r2SCAN predicts that Zr2NiPt (Pmc21) has a volume of 18.0 Å³/atom.